Computed values

According to GGA-PBEsol, CeMnOTe2 (space group C2/m) has a mass density of 7.450 g/cm³, an average nearest-neighbor distance of 2.439 angstrom, a lattice constant a of 11.82 angstrom, a lattice parameter b of 3.999 angstrom, a lattice constant c of 8.803 angstrom and a β angle of the conventional unit cell of 92.61 degrees.
At the HSE level, Lu2Sc3GaN6 (space group Pm) shows a mass density of 7.488 g/cm³, an average nearest-neighbor distance of 2.244 angstrom, a lattice constant a of 5.607 angstrom, a lattice parameter b of 3.215 angstrom, a lattice constant c of 7.857 angstrom and a β angle of the conventional unit cell of 90.78 degrees.
At the HSE level, Mg2Zn3Se2O3 (space group P1) shows a mass density of 4.731 g/cm³, an average nearest-neighbor distance of 2.080 angstrom, a lattice constant a of 5.090 angstrom, a lattice parameter b of 6.064 angstrom, a lattice constant c of 6.158 angstrom and an average distance from the Se site to its 4 nearest neighbors of 2.472 angstrom.
At the r²SCAN level, trigonal TaWAl10 (space group P312) shows a mass density of 5.665 g/cm³, an average nearest-neighbor distance of 2.753 angstrom, a lattice constant a of 4.908 angstrom, a lattice constant c of 8.918 angstrom and an average distance from the Ta site to its 12 nearest neighbors of 2.809 angstrom.
According to r2SCAN+D3(BJ), triclinic C6H2B2Cl2S4 (space group P-1) has a mass density of 1.724 g/cm³, an average nearest-neighbor distance of 1.492 angstrom, a lattice constant a of 5.145 angstrom, a lattice parameter b of 7.169 angstrom, a lattice constant c of 8.381 angstrom and an average distance from the S site to its 2 nearest neighbors of 1.771 angstrom.
According to r²SCAN, hexagonal HfNiGa (space group P-62m) has a mass density of 11.26 g/cm³, an average nearest-neighbor distance of 2.549 angstrom, a lattice constant a of 6.810 angstrom, a lattice constant c of 3.379 angstrom and an average distance from the Hf site to its 13 nearest neighbors of 2.898 angstrom.
At the r²SCAN level, trigonal Nb4Si2BC (space group P312) shows a mass density of 6.601 g/cm³, an average nearest-neighbor distance of 2.332 angstrom, a lattice constant a of 5.635 angstrom, a lattice constant c of 12.37 angstrom and an average distance from the Si site to its 12 nearest neighbors of 2.950 angstrom.
According to r²SCAN, rhombohedral BaNiTe2O8 (space group R-3) has a mass density of 5.506 g/cm³, an average nearest-neighbor distance of 1.947 angstrom and a lattice constant a of 5.168 angstrom.